First-principles data

Co3Ge2Te2 [R-3m] was studied in PBEsol, where its cell volume per atom equals 16 Å³ per atom.